Computed values

Formula	Space group	Case	experiment	Functional	Remark	Calculated energy band gap [eV]
ZrRuCoAl	F-43m	-	-	AM05	-	0.00
SnSb₂Te₄	R3̄m, No. 166	+0.75% [11̄00] uniaxial strain	-	GW (G0W0@r²SCAN)	doubtful	0.41
TiBi2FeO6	R3	-	-	optPBE-vdW	-	0.15
C8H12	C2/c	at 4 GPa	-	GLLB-SC	-	8.92
C₅BCl₂MnO₅	Fdd2, No. 43	2 GPa	-	r²SCAN0	-	6.00
Cd₆BeS₃Te₄	R3m, No. 160	4 GPa	-	hybrid DFT (HSE06)	-	1.00
L12 Fe₃Ge	-	-	-	TM	-	0.00
Cr₂Mn₃Al	P4/mmm, No. 123	10 GPa	-	WC	-	0.00
Nb3Mn5Co3Ga	P3m1	-	-	hybrid DFT (HSE06)	-	0.00
ordered AgInS₁.₅Te₀.₅	C2, No. 5	-	-	DFT (LDA)	doubtful: the gap is so narrow that the bands may be crossed or inverted	0.09
Sc3CuO	Cmcm	at 6 GPa	-	DFT-PBEsol	-	0.00
Cu₂Al₅	I4/mmm, No. 139	biaxially strained by -2.25% in the (100) plane	-	v2-sregTM	-	0.00
Kr	P63/mmc	-	Kr (solid): band gap 11.6 eV (between occupied and unoccupied single-particle bands)	HSE06+D3	-	8.64
Cr₂CdC	Cm, No. 8	up-up-down spin configuration	-	HISS	-	0.00
PdTl2F6	P-3m1	-	-	DSH	-	3.66
Cu3MnSe2S2	Cmm2	-	-	BEEF-vdW	-	0.00
NbMo₃Co₃	P6̄m2, No. 187	-1.5% [112̄0] uniaxial strain	-	hybrid DFT (HSE06)	-	0.00
C8H9NTe	P-1	-	-	vdW-DF3-opt1	-	1.61
orthorhombic FeS₂	-	-	-	hybrid DFT (HSE06)	-	2.23
Mo₃Sb	Pm3̄n, No. 223	biaxially strained by +3% in the (001) plane	-	hybrid DFT (HSE06)	-	0.00
ThPb	I41/amd	-	-	hybrid DFT (HSE06)	-	0.00
HfNiAl	P6̄2m, No. 189	-3.6% [11̄00] uniaxial strain	-	WC	-	0.00
ordered Ba₃Mo₀.₅W₁.₅O₉	R3, No. 146	-	-	hybrid DFT (HSE06)	-	4.52
PtZr₃S₆Se₂	R3̄m, No. 166	+1.6% strain along [0001], no Poisson relaxation	-	hybrid DFT (HSE06)	-	1.11